| compound | symmetry | lab value | theory | result |
|---|---|---|---|---|
| RbMnPuO6 | P312 | - | r2SCAN+U | formation energy per atom -2.07 eV per atom |
| Rb3Mn4F12 | Im-3m | - | r2SCAN+U | colour parameter L* 8; CIELAB a* (+ red, − green) -3; b* -12; CIELAB chroma C* 13 |
| Sr2RhPdIn4 | Amm2 | - | r2SCAN | colour parameter L* 75; CIELAB a* (+ red, − green) 2; b* 1; CIELAB chroma C* 2 |
| C13H10ClN3OS | P-1 | - | r2SCAN+rVV10 | first-neighbor distance r(C–Cl) 1.74 Å |
| SrRhZn11 | C2/m | - | r2SCAN | incompressibility 83 GPa |
| Mn4Fe3Al | Immm | - | r2SCAN | formation energy per atom -0.06 eV per atom |
| Sr2IrP | Amm2 | - | r2SCAN+rVV10 | per-atom electron population of the occupied Ir(5d) states 8.6; barycentre of the filled part of the Ir 5d band referenced to the Fermi energy -2.47 eV; per-atom electron population of the occupied P(3p) states 4.3; barycentre of the filled part of the P 3p band referenced to the Fermi energy -3.64 eV |
| RhIrPd2 | R3m | - | r2SCAN | mean atomic volume 14.4 A^3/atom |
| BiMnGaO5 | Pbam | - | r2SCAN+U | B/G 2.16; longitudinal sound velocity 6.16 km/s; transverse speed of sound 3.29 km/s; average sound velocity 3.68 km/s; θD 485 K; minimum lattice thermal conductivity 1.4 W m-1 K-1 |
| Ga4Al2Sn | P-1 | - | r2SCAN | bulk resistivity times mean free path along the axis where the product is largest 9.35 ×10⁻¹⁶ Ω m² |
| Rb4IBr2Cl | Imma | - | r2SCAN+rVV10 | average QTAIM atomic volume of Rb 29.9 Å³; average QTAIM atomic volume of I 59.8 Å³; average QTAIM atomic volume of Br 49.4 Å³; average QTAIM atomic volume of Cl 43.6 Å³ |
| orthorhombic erbium orthoferrite | - | - | r2SCAN+U | main component Vzz of the EFG tensor at Fe 1.46 ×10²¹ V/m²; (Vxx − Vyy)/Vzz at the Fe site 0.97 |
| Pd4Ge | Cmmm | - | r2SCAN | unscreened Drude plasma energy 5.28 eV; minimum Drude plasma frequency over polarization directions 4.66 eV; quasi-static Q_LSPR (−ε1/ε2) at 633 nm 0.20; solar absorptance of an opaque sample 39 %; visible light transmittance of a 10 nm film 27 %; spectral width of the hyperbolic regime 0.00 eV |
| perovskite rubidium calcium hydride | - | - | r2SCAN | average net Bader charge per Rb atom 0.79 e; average net Bader charge per Ca atom 1.51 e; average net Bader charge per H atom -0.77 e |
| YPd2Pt | P4/mmm | - | r2SCAN | Y 4d PDOS at EF (states/eV/Y atom) 0.32; Pd 4d PDOS at EF (states/eV/Pd atom) 0.31; Pt 5d PDOS at EF (states/eV/Pt atom) 0.50 |
| CaRh3Si7 | R-3c | - | r2SCAN | λ_dip (reflectance) 570 nm; reflectivity at the dip wavelength 43 % |
| NiRu4Ir5 | P4/mmm | - | r2SCAN | bulk resistivity times mean free path along the axis where the product is largest 9.33 ×10⁻¹⁶ Ω m²; spin polarization of the current -1 % |
| RbSi3As3 | Pbam | - | HSE06 | calculated energy gap 1.95 eV |
| RbH2BrF8 | C2/m | - | r2SCAN with spin–orbit coupling | hole-band spin splitting 0.00 meV; VB spin-splitting coefficient α 0.00 eV Å; conduction-band spin splitting 0.00 meV; linear spin-splitting coefficient of the conduction band 0.00 eV Å |
| RbCdGeAs2 | P-1 | - | r2SCAN+rVV10 | incompressibility 29 GPa |
| thallium chloride | Cmcm | TlCl (phase not stated): hole mass = 0.58 m_e (longitudinal, polaron mass, 100 ellipsoid, at 5 K or lower, cyclotron resonance) | r2SCAN+rVV10 | in-plane effective electron mass m*e,∥ 0.33 m_e; density of states effective mass for electrons 0.56 m_e; effective density of states in the conduction band at 300 K 1.1e+19 cm^-3; E_CB2 − E_CB1 0.58 eV; hole effective mass mp* 0.55 m_e; in-plane mh* 0.48 m_e |
| YScZn4 | P6/mmm | - | r2SCAN | mean atomic volume 18.6 A^3/atom |
| Ca6Mg7 | R-3m | - | r2SCAN | average net Bader charge per Ca atom 0.99 e; average net Bader charge per Mg atom -0.85 e |
| Cr2CoIr9 | P4/mmm | - | r2SCAN | magnetisation μ0M 0.014 T; DOS spin polarization at EF 24 % |
| Yb4Mg4Fe3H22 | P-43m | - | r2SCAN | incompressibility 72 GPa |
| CaZnMn3Si5O15 | P-1 | - | r2SCAN+U | ∂Eg/∂p -8.7 meV/GPa; calculated band-gap deformation potential dE_g/d ln V 0.95 eV; calculated dE_g^dir/d ln V 1.08 eV; slope of ln(magnetic moment) vs. ln(volume) 0.05; bulk modulus (K) 109 GPa |
| WCo2B4 | Immm | - | r2SCAN | bulk resistivity times mean free path along the axis where the product is largest 24.1 ×10⁻¹⁶ Ω m² |
| CsAgBi2O4 | C2/m | - | r2SCAN+rVV10 | hole effective mass mh* at 26° to the [101] axis 0.92 m_e; effective mass of holes in the b direction 2.7 m_e; hole effective mass mh* at 19° to the [10−1] axis 4.8 m_e |
| TiTaCAs | P-6m2 | - | r2SCAN | formation energy per atom -0.89 eV per atom |
| Nb4InAlC2 | P-6m2 | - | r2SCAN | shear modulus μ 112 GPa; E 276 GPa; Poisson's ratio ν 0.24; theoretical density 7.34 g/cm^3; bulk modulus (K) 176 GPa; universal elastic anisotropy index 0.11 |
| Li4BaCu3F12 | Im-3 | - | r2SCAN | density of states effective mass for electrons 45 m_e; effective density of states in the conduction band at 300 K 7.5e+21 cm^-3; gap to the next-higher conduction band in the same spin channel 0.00 eV; energy separation to the opposite-spin conduction band minimum 3.38 eV; hole effective mass mp* 34 m_e; valence-band density-of-states effective mass 18 m_e |
| Zr2RhIrGe2 | Pmc2_1 | - | r2SCAN | first-neighbor distance r(Rh–Ge) 2.49 Å; first-neighbor distance r(Ir–Ge) 2.50 Å; first-neighbor distance r(Zr–Ge) 2.83 Å |